DFT results

At the r²SCAN on HSE06 geometries level, the complex formed by a boron atom occupying a magnesium lattice site and a fluorine atom occupying an oxygen lattice site in periclase (MgO) (charge -1, spin 1/2, about Cs symmetry, nucleus: Mg with 5 O at 2.02 to 2.42 Å and 1 B at 2.25 Å, 2.25 Å from the atom with the most spin) shows a quadrupole coupling eQVzz/h of ²⁵Mg of -11.5 MHz and a net spin on the atom (in its Voronoi cell) of 0.084 electrons.
According to DD-PBE0 on HSE06 geometries, Be on Si's site next to Mg on Si's site in 4H-SiC (P63mc) (4H polytype, charge -1, spin 1/2, on the hexagonal site of Si and the hexagonal site of Si, about C1 symmetry, nucleus: Mg with 4 C at 2.06 to 2.19 Å, part of the defect, 2.17 Å from the atom with the most spin) (remark: may be spin-contaminated) has a quadrupole coupling eQVzz/h of ²⁵Mg of -14.2 MHz and a net spin on the atom (in its Voronoi cell) of 0.067 electrons.
According to DD-PBE0 on HSE06 geometries, F on O's site next to Mg on Al's site in θ-Al2O3 (C2/m) (charge -1, spin 1/2, on the O site with 3 Al at a mean 1.83 Å and the Al site with 6 O at a mean 1.93 Å, about C1 symmetry, nucleus: Mg with 5 O at 1.97 to 2.16 Å and 1 F at 2.14 Å, part of the defect, 3.23 Å from the atom with the most spin) (remark: this charge is never the stable one) has a quadrupole coupling eQVzz/h of ²⁵Mg of 11.1 MHz and a net spin on the atom (in its Voronoi cell) of 0.024 electrons.
According to r²SCAN on HSE06 geometries, the complex formed by a magnesium atom occupying a gallium lattice site and the hydrogen interstitial in zinc-blende GaP (F-43m, no. 216) (charge -1, spin 1/2, about Cs symmetry, nucleus: Mg with 1 H at 2.13 Å and 4 P at 2.44 to 2.49 Å, part of the defect, 3.92 Å from the atom with the most spin) (remark: this charge is never the stable one) has a quadrupole coupling eQVzz/h of ²⁵Mg of 6.01 MHz and a net spin on the atom (in its Voronoi cell) of 0.034 electrons.
According to PBEsol on HSE06 geometries, the complex formed by a magnesium atom occupying a silicon lattice site and a sulfur atom occupying an oxygen lattice site in low quartz (O2Si) (charge +1, spin 1/2, about C1 symmetry, nucleus: Mg with 4 O at 1.84 to 2.16 Å, part of the defect, 3.45 Å from the atom with the most spin) (remark: this charge is never the stable one) has a quadrupole coupling eQVzz/h of ²⁵Mg of 19.9 MHz and a net spin on the atom (in its Voronoi cell) of 0.001 electrons.
According to HSE06, the complex formed by a substitutional magnesium dopant and a substitutional nitrogen dopant in C (Fd-3m, no. 227) (charge +1, spin 1, about C3v symmetry, nucleus: Mg with 1 N at 1.80 Å and 11 C at 1.87 to 2.55 Å, part of the defect, 1.87 Å from the atom with the most spin) has a quadrupole coupling eQVzz/h of ²⁵Mg of -17.5 MHz, a field-gradient asymmetry η of 0.00, a net spin on the atom (in its Voronoi cell) of 0.127 electrons, a net s spin on the atom (in its PAW sphere) of -0.011 electrons, a net p spin on the atom (in its PAW sphere) of 0.081 electrons and a net d spin on the atom (in its PAW sphere) of 0.039 electrons.
According to HSE06, the complex formed by a magnesium atom occupying a hafnium lattice site and a titanium atom occupying a hafnium lattice site in monoclinic HfO2 (charge -1, spin 1/2, about C1 symmetry, nucleus: Mg with 6 O at 2.09 to 2.28 Å, part of the defect, 2.16 Å from the atom with the most spin) (remark: this charge is never the stable one) has a quadrupole coupling eQVzz/h of ²⁵Mg of -6.08 MHz, a field-gradient asymmetry η of 0.59, a net spin on the atom (in its Voronoi cell) of -0.004 electrons, a net s spin on the atom (in its PAW sphere) of -0.001 electrons and a net p spin on the atom (in its PAW sphere) of -0.001 electrons.